Computed values

According to transition-state theory on rev-vdW-DF2//r²SCAN+rVV10 (no better than guessing on published processes), the initial uptake of RuO4 with no inhibitor on Ru(0001), with a quarter layer of O in hcp hollows (2×2) versus amorphous SiO2 with 4.1 OH per nm² (precursor at 10 Pa) (remark: this method missed its lab check on sticking probabilities; first steps on ideal surfaces, not a film's selectivity; one patch of a glass that a learned potential made; the limits are for a further step that takes 1 s or no time; the slab has a lower form; this approach missed its lab check on selectivity; uptake on O-covered Ru may be too high) has a lower limit of log10 of the uptake rate on O-covered Ru over that on SiO2 (150 °C) of 12.2, a lower limit of log10 of the uptake rate on O-covered Ru over that on SiO2 (250 °C) of 10.7, a lower limit of log10 of the uptake rate on O-covered Ru over that on SiO2 (350 °C) of 9.6, a upper limit of log10 of the uptake rate on O-covered Ru over that on SiO2 (150 °C) of 24.7, a upper limit of log10 of the uptake rate on O-covered Ru over that on SiO2 (250 °C) of 23.1 and a upper limit of log10 of the uptake rate on O-covered Ru over that on SiO2 (350 °C) of 21.9.